Calculated properties

Q: What does HSE06 give for orthorhombic Ru3CoAgAl4 intermetallic (Fmm2, no. 42) (+2.4% equibiaxial strain in (001))?
A: The theoretical band gap Eg is 0.00 eV.

Q: What does PET-OMat-S (machine-learned potential) give for Sn3CdS4 (Pm-3m)?
A: The lowest zone-center optical phonon frequency (negative if imaginary) is -44.72 cm⁻¹.

Q: What does PBEsol give for tetragonal Cd2SeTe (P4/nmm, no. 129) (uniaxial [100] strain of -1.5%)?
A: The theoretical band gap Eg is 0.00 eV.

Q: What does GFN1-xTB (tight binding) give for rhombohedral titanium oxide (Ti3O) (R32, no. 155)?
A: The theoretical band gap Eg is 0.00 eV.

Task: estimate the PBEsol0 result for trigonal RbCaSbBr6 (P312, no. 149).
Answer: theoretical band gap Eg 4.55 eV

Task: estimate the HISS result for hexagonal titanium chromium aluminum carbide (TiCr2AlC2) (P63/mmc, no. 194) (uniaxial [0001] strain of -1%).
Answer: total magnetic moment per atom 0.78 Bohr magnetons per atom

Q: What does PBEsol+DMFT give for orthorhombic zirconium titanium chromium nitride (Zr2TiCrN4) (Imma, no. 74)?
A: The maximum PM-phase persistent d-shell moment is 1.974 μ_B and the maximum equal-time d-shell moment is 2.494 μ_B.

Q: What does PET-OMat-S (machine-learned potential) give for tetragonal SmCoSn intermetallic (P4/nmm, no. 129)?
A: The elastic modulus C44 is 16.74 GPa, the Poisson's ratio (Voigt–Reuss–Hill average) is 0.290, the vL (polycrystal) is 3.764 km s⁻¹, the shear sound speed (polycrystalline) is 2.046 km s⁻¹ and the Debye temperature ΘD from the average sound velocity is 240.2 K.

Task: estimate the LDA result for orthorhombic TaRh intermetallic (Pmma, no. 51).
Answer: density of electronic states g(E) within roughly 0.2 eV on either side of the Fermi level 0.932 states/eV per atom and average band velocity magnitude at EF 4.233 10⁵ m/s

Task: estimate the r2SCAN result for ScPd2Li (Fm-3m).
Answer: calculated density 6.974 g/cm³, average nearest-neighbor distance ⟨dNN⟩ 2.736 angstrom, unit-cell parameter a 6.318 angstrom and ⟨d⟩ from the Li site to its 8 NNs 2.736 angstrom

Task: estimate the OFR2 result for tetragonal scandium platinum arsenide (Sc2Pt8As) (P4/mmm, no. 123).
Answer: formation energy per atom -0.89 eV per atom

Task: estimate the r2SCAN result for rhombohedral sodium uranium oxide (NaUO4) (R-3m, no. 166) (+3.6% equibiaxial strain in (0001)).
Answer: out-of-plane strain normal to (0001) -3.620 %

Q: What does PET-OMat-S (machine-learned potential) give for tetragonal Cr5Re2 intermetallic (I4/mmm, no. 139)?
A: The elastic modulus C44 is 108.7 GPa, the Poisson's ratio (Voigt–Reuss–Hill average) is 0.309, the vL (polycrystal) is 5.805 km s⁻¹, the shear sound speed (polycrystalline) is 3.049 km s⁻¹ and the Debye temperature ΘD from the average sound velocity is 436.5 K.

Q: What does PET-OMat-S+D3(BJ) (machine-learned potential) give for tetragonal gallium sulfide (Ga2S3) (I41md, no. 109) (uniaxial [001] strain of -1%)?
A: The E_strain is 0.356 meV atom⁻¹ and the uniaxial stress (+ tensile, − compressive) is -0.469 GPa.

Q: What does HSE06+BSE give for ZrGe2O6 (P-31m)?
A: The exciton binding energy (lowest direct state) is 0.763 eV, the optical gap (lowest bright exciton) is 4.784 eV and the refractive index at 589 nm including excitonic effects is 2.081.

Task: estimate the r2SCAN result for rhombohedral Mg2HfGeO6 (R3, no. 146) (uniaxial [0001] strain of +3.6%, laterally clamped).
Answer: theoretical minimum direct band gap 4.580 eV